1. Cu2HgSnSeS3 (space group Cm): BEEF-vdW computed E_gap 0.00 eV